Compound, Symmetry, Functional, Density [g/cm³], Energy above competing phases [meV/atom]
monoclinic RhCo2Sr3O9, Cm, r²SCAN+U, 5.81, 14